zinc-blende gallium(III) nitride; GFN1-xTB (tight binding); E − EWZ: -10.84 meV/atom